1. MgCu₂SiS₂Se₂ (Fmm2): hybrid DFT (HSE06) computed band gap 2.4 eV
2. Ba₃PtO₄ (I4/mmm): PET-MAD-S 1.6 (machine-learned potential) volume 18 Å³ per atom
3. V3GaO8 (Cm), -3.6% uniaxial strain along [010], other dimensions held: mBEEF largest spin moment on one atom 1.003 μB
4. Ti₂SiC (P4/mmm), uniaxial ε_[100] = +1%, ε_⊥ = 0: SevenNet-l3i5 (machine-learned potential) (remark: without LO-TO splitting) highest zone-center phonon 524 cm⁻¹
5. YScV₂O₈ (I4̄), under biaxial strain of -1.5% in the (001) plane: WC computed smallest direct gap 2.559 eV
6. Cu₂ScGaS₄ (I4̄): DFT (r2SCAN) electron effective mass 0.81 electron masses
7. Ca₄Au₄BiSb₃ (P4̄3m), cell parameters taken from Sr₄Au₄BiSb₃: SevenNet-0 (machine-learned potential) (remark: without LO-TO splitting) highest zone-center phonon 131 cm⁻¹
8. Rb₂CdF₂Br₂ (I4/mmm): WC (remark: doubtful) hole mass (harmonic mean over directions) 2.139 m_e
9. AgCu₃Al₂ (Cmmm): DFT-PBEsol lowest optical phonon at the zone centre (negative if imaginary) 99.27 cm⁻¹
10. Ca4As2HBr (R-3m): DFT (r2SCAN) electron effective mass 0.62 electron masses
11. SrNiBr₆ (R3̄m), cell parameters taken from RaNiBr₆: optB86b-vdW density of states within about 0.2 eV of the Fermi level 0.443 states/eV per atom
12. CsH (R3m): DFT (r2SCAN) lattice constant a 4.380 Å, lattice constant c 23.13 Å, density 3.471 g/cm³, mean distance to the nearest neighbour 3.170 Å; vs lab value: CsH (rock salt, Fm-3m): density = 3.41 g/cm³ (X-ray density)
13. Ti₆Al₃C₂N (Cm): DFT-PBEsol lowest optical phonon at the zone centre (negative if imaginary) 170.6 cm⁻¹
14. KAlSi (P6₃/mmc): DFT-PBEsol lowest optical phonon at the zone centre (negative if imaginary) 67.72 cm⁻¹
15. LaLuAg₂Cu₂Zn₆ (Imm2), under biaxial strain of -0.8% in the (010) plane: DFT-PBEsol volume 17 Å³ per atom
16. MnInSn (I4mm): r2SCAN+SOC magnetic moment 1.3 μB per atom
17. SrPdCuGe2 (I-4m2): DFT (r2SCAN) phonon-limited resistivity at 300 K 23 μΩ cm
18. Ag4Zr2Se3S3 (Cm): hybrid DFT (HSE06) computed smallest direct gap 1.674 eV, hole mass (harmonic mean over directions) 0.787 m_e
19. Pd₃SeS₅ (R3): HSE06+D3(BJ) computed band gap 0.0 eV
20. MgZn₃S₂Se₂ (R3m), ε_[0001] = -1%, uniaxial: DFT (r2SCAN) lowest optical phonon at the zone centre (negative if imaginary) 45.77 cm⁻¹, mean electronic relative permittivity 5.367, long-wavelength refractive index (mean over directions) 2.317, birefringence (extraordinary less ordinary index) -0.022
21. CrPdFe₂Ni₂ (Imm2): DFT-PBEsol (remark: not the ground state; doubtful: two programs disagree under PBEsol) volume 12 Å³ per atom
22. SnVAsO₆ (P312): PET-OMat-S (machine-learned potential) (remark: not the ground state; without LO-TO splitting) highest zone-center phonon 632 cm⁻¹
23. CsHSe (P2₁/m): DFT (r2SCAN) highest zone-centre vibration of the computed cell 2371 cm⁻¹
24. ordered Ga₀.₂Al₀.₈As (R3m): DFT-PBEsol volume 23 Å³ per atom